Computed values

- WS2, W primary knock-on atom (PKA), 2H polytype, bonded to 6 S, 150-atom cell at 0 K, at r2SCAN+rVV10's lattice, kicked along [-1 0.52 0.48 0.11], 36° from pointing at a bonded neighbour, on a line that passes 0.9 Å from the W atom 3.0 Å ahead, one trajectory after a recoil of 35.7 eV: r2SCAN molecular dynamics instantaneous KE of the primary recoil (t = 94.41 fs) 2.48 eV, instantaneous KE of the primary recoil (t = 140 fs) 3.38 eV, instantaneous KE of the primary recoil (t = 210.35 fs) 2.96 eV, instantaneous KE of the primary recoil (t = 314.52 fs) 0.16 eV, instantaneous KE of the primary recoil (t = 471.14 fs) 0.93 eV, instantaneous KE of the primary recoil (t = 704.32 fs) 1.21 eV
- MoS2, Mo primary knock-on atom (PKA), 2H polytype, bonded to 6 S, 150-atom cell at 0 K, at r2SCAN+rVV10's lattice, kicked about 3° off the line of one of its bonds, away from that neighbour, 42° from pointing at a bonded neighbour, 47° from the c axis, on a line that passes 1.3 Å from the S atom 3.8 Å ahead, one trajectory after a recoil of 27.1 eV: r2SCAN molecular dynamics instantaneous KE of the primary recoil (t = 5.93 fs) 24.68 eV, instantaneous KE of the primary recoil (t = 9.17 fs) 21.71 eV, instantaneous KE of the primary recoil (t = 14.51 fs) 16.39 eV, instantaneous KE of the primary recoil (t = 20.7 fs) 12.22 eV, instantaneous KE of the primary recoil (t = 29.83 fs) 9.10 eV, instantaneous KE of the primary recoil (t = 45.23 fs) 5.67 eV
- AlF3, F primary knock-on atom (PKA), α-AlF3 structure, bonded to 2 Al, 176-atom cell at 0 K, kicked about 3° off [11-20], 39° from pointing at a bonded neighbour, on a line that passes 0.2 Å from the F atom 4.8 Å ahead, one trajectory after a recoil of 22.6 eV: r2SCAN molecular dynamics instantaneous KE of the primary recoil (t = 30.58 fs) 2.62 eV, instantaneous KE of the primary recoil (t = 45.57 fs) 0.98 eV, instantaneous KE of the primary recoil (t = 69.64 fs) 0.00 eV, instantaneous KE of the primary recoil (t = 101.99 fs) 0.11 eV, instantaneous KE of the primary recoil (t = 153.45 fs) 0.02 eV, instantaneous KE of the primary recoil (t = 226.74 fs) 0.06 eV
- cubic GaSb (F-43m), Ga primary knock-on atom (PKA), bonded to 4 Sb, 144-atom cell at 0 K, kicked about 3° off [111], 3° from pointing at a bonded neighbour, on a line that passes 0.1 Å from the Sb atom 2.6 Å ahead, one trajectory after a recoil of 14.3 eV: r2SCAN molecular dynamics (remark: the pseudopotentials are a few % off in the closest collision) instantaneous KE of the primary recoil (t = 6.61 fs) 13.26 eV, instantaneous KE of the primary recoil (t = 8.47 fs) 12.41 eV, instantaneous KE of the primary recoil (t = 12.41 fs) 9.41 eV, instantaneous KE of the primary recoil (t = 17.16 fs) 4.17 eV, instantaneous KE of the primary recoil (t = 26.77 fs) 0.30 eV, instantaneous KE of the primary recoil (t = 38.44 fs) 1.94 eV
- Si2N2O, Si primary knock-on atom (PKA), sinoite structure, axes c < b < a, bonded to 3 N and 1 O, 200-atom cell at 0 K, kicked along [-0.25 0.69 1], 46° from pointing at a bonded neighbour, on a line that passes 0.5 Å from the O atom 3.3 Å ahead, one trajectory after a recoil of 46.9 eV: r2SCAN molecular dynamics instantaneous KE of the primary recoil (t = 3.77 fs) 40.32 eV, instantaneous KE of the primary recoil (t = 5.06 fs) 37.03 eV, instantaneous KE of the primary recoil (t = 7.79 fs) 31.88 eV, instantaneous KE of the primary recoil (t = 10.75 fs) 25.43 eV, instantaneous KE of the primary recoil (t = 16.8 fs) 8.15 eV, instantaneous KE of the primary recoil (t = 25.04 fs) 5.75 eV
- AlAs (F-43m), recoiling Al atom, bonded to 4 As, 144-atom cell at 0 K, kicked along [-1 1 0.2], 43° from pointing at a bonded neighbour, on a line that passes 0.6 Å from the Al atom 4.0 Å ahead, one trajectory after a recoil of 10.9 eV: r2SCAN molecular dynamics instantaneous KE of the primary recoil (t = 407.23 fs) 0.24 eV
- Sb2Te3, Sb primary knock-on atom (PKA), tetradymite structure, bonded to 6 Te, 140-atom cell at 0 K, at r2SCAN+rVV10's lattice, kicked along [-0.38 -0.62 1 0.15], 31° from pointing at a bonded neighbour, on a line that passes 1.5 Å from the Te atom 2.6 Å ahead, one trajectory after a recoil of 7.57 eV: r2SCAN molecular dynamics instantaneous KE of the primary recoil (t = 866.24 fs) 0.01 eV, instantaneous KE of the primary recoil (t = 1293.74 fs) 0.24 eV
- SiC (P63mc), recoiling Si atom, 4H polytype, on one of the polytype's inequivalent sites, bonded to 4 C, 192-atom cell at 0 K, kicked about 3° off [0001], 3° from pointing at a bonded neighbour, on a line that passes 0.1 Å from the C atom 1.9 Å ahead, one trajectory after a recoil of 61.6 eV: r2SCAN molecular dynamics instantaneous KE of the primary recoil (t = 414.27 fs) 0.09 eV, instantaneous KE of the primary recoil (t = 621.47 fs) 0.04 eV